Simulation summary

At the LAK ΔSCF on r2SCAN geometries level, an O atom (of a hydroxyl; neighbours Zn at 2.05 Å (which has 4 O), In at 2.12 Å (5 O); H at 0.967 Å; 0.97 Å from the defect) at interstitial H (charge +1; as a hydroxyl; nearest metals In at 2.5 Å, Zn at 2.6 Å, Zn at 2.8 Å, Ga at 2.9 Å and Zn at 3.2 Å) in low-density amorphous structure of InGaZnO4 at 5.53 grams per cubic centimetre (remark: a learned potential made the glass; without the cell's charged background, about 0.2 eV higher per unit of positive charge) shows an O 1s chemical shift in binding energy, referenced to the average of all O sites in the defect-free film of 1.47 eV.
According to harmonic transition-state theory on optB88-vdW//rev-vdW-DF2, the reaction HCl* → Cl* + H* on Si-terminated tetragonal MoSi2(112) precovered with 14.5 O per nm² (1.24 nm² cell) (remark: the same calculation in rev-vdW-DF2 missed its lab check on clean surfaces' barriers; the surface itself rearranges; the layer has a lower arrangement that the search missed; the layer rearranges into a higher form than its reference, and a lower one may exist; may include a further rebuilding of the surface) has a 200 °C forward rate constant, log10(k/s⁻¹) of 6.9, a 300 °C forward rate constant, log10(k/s⁻¹) of 7.6 and a 400 °C forward rate constant, log10(k/s⁻¹) of 8.2.
According to PBEsol (partly with r2SCAN force constants) + T-matrix and Boltzmann transport, Zn on Zr's site in monoclinic ZrO2 (space group P21/c) (charge -2, no free-carrier scattering, 1e20 defects/cm³, averaged over directions) (remark: the same calculation in r2SCAN missed its lab check on dopants that give free carriers; the defect's scattering is probably a little low; the host's anharmonic force constants fit less well than usual) has a lattice thermal conductivity κL at 200 K of 11.9 W/m-K, a lattice thermal conductivity κL at 400 K of 6.64 W/m-K and a lattice thermal conductivity κL at 600 K of 4.82 W/m-K.
At the ωB97M-V//r2SCAN+rVV10 with a CCSD(T) cluster correction level, the reaction SiHCl3(g) + H* → SiHCl2* + HCl(g) (exchange with a surface group; the two bonds swap partners) at a surface Ge atom on H-covered Ge(111) (1.25 nm² cell) (remark: not checked against measurements) shows an activation energy from the adsorbed state of 2.28 eV, a transition-state energy relative to the separated reactants of 1.97 eV, a reverse barrier from the adsorbed products of 1.81 eV and an overall kinetic barrier for reaction and desorption (largest cumulative climb between any state and a later one) of 2.28 eV.
According to harmonic transition-state theory on RPBE//rev-vdW-DF2, the reaction CH3NHCHCH2* → CH3NHCCH2* + H* on Ru(0001) has a 200 °C forward rate constant, log10(k/s⁻¹) of 10.6, a 300 °C forward rate constant, log10(k/s⁻¹) of 11.1, a 400 °C forward rate constant, log10(k/s⁻¹) of 11.5, a log10 of the reverse rate coefficient in s⁻¹ per surface site at 300 °C, for unit coverages of the reacting species of 7.4 and a log10 of the reaction probability per incident gas molecule at 300 °C of -1.5.
At the LAK on r2SCAN geometries level, an O atom (neighbours Zn at 1.93 Å (which has 3 O), Zn at 1.96 Å (4 O), In at 2.08 Å (6 O), Zn at 2.25 Å (5 O); 3.24 Å from the defect) at an O vacancy (charge +1; the missing O was bonded to 4 Zn; nearest metals Zn at 1.9 Å, Zn at 1.9 Å, Zn at 2.7 Å, Zn at 2.7 Å and Zn at 3.4 Å) in amorphous multicomponent oxide with In, Ga and Zn cations in a mole ratio of 1:1:4 (remark: not checked against measurements; a learned potential made the glass; it may ionize in a larger cell; this form is never the stable one in HSE06) shows an isotropic component of the ¹⁷O hyperfine tensor of -31.0 MHz, a principal ¹⁷O HFCC (smallest in magnitude) of -24.0 MHz, a principal ¹⁷O hyperfine coupling constant of intermediate magnitude of -24.4 MHz and a ¹⁷O hyperfine principal value (largest in magnitude) of -44.6 MHz.
At the optB88-vdW//rev-vdW-DF2 level, the reaction MoH2Cp2* → MoH2(cyclo[CCHCHCHCH])(Cp)* + H* on Mo(110) precovered with 11.4 NH per nm² (in-plane cell area 1.75 nm²) (remark: the same calculation in rev-vdW-DF2 missed its lab check on clean surfaces' barriers; it may split as it lands; the layer rearranges into a higher form than its reference, and a lower one may exist; the barrier may be too low, as DFT didn't follow the whole path) shows an Ea from the adsorbed reactant of 1.69 eV.
According to r²SCAN, a nearest-neighbor Zr(Hf)–H(i) pair in monoclinic hafnium dioxide (charge -1, C1 symmetry, atom: the defect's H, with 2 Hf, 1 Zr and 4 O as neighbours) has a single-atom spring constant k_max along the stiffest direction with all other atoms clamped of 8.35 eV/Å², an intermediate principal value of the onsite force-constant tensor Φii (all other atoms clamped) of 7.09 eV/Å², a minimum principal value of the onsite force-constant tensor Φii (all other atoms clamped) of 3.10 eV/Å² and a harmonic zero-point energy difference (H minus D) of 68 meV.
According to r²SCAN, the jump of one host Si atom into a neighboring Si vacancy in HfSi (space group Pnma) (3.63 Å jump with fractional vector 0.5, 0, -0.22) (remark: not checked against measurements) has an activation barrier for the jump of 3.53 eV.
At the ωB97M-V//ωB97X-D3(BJ) level, the GaF2⁺ + NH2 + 2e⁻ channel in electron ionization of gas-phase GaF2(NH2) (remark: not checked against measurements) shows a minimum energy thermochemically required for the reaction at 0 K of 12.95 eV.
At the HSE06 on r2SCAN geometries level, an extra Mg atom in organosilicate glass (SiCOH) with one methyl group to three Si (Fermi level at mid-gap) (remark: not checked against measurements; the glass is a bond-switching model) shows a lowest-energy charge state of 2 e.
According to HSE06 on r2SCAN geometries, a Ga atom (bonded to 5 O at 1.84 to 2.08 Å) (the lower in coupling of 2 such) in amorphous multicomponent oxide with In, Ga and Zn cations in a mole ratio of 1:3:2 (defect-free, melt-quenched sample 3) (remark: such values missed their lab check; a learned potential made the glass; the sign means little, as η is near 1) has a C_Q (e²qQ/h) of ⁷¹Ga of -12.0 MHz.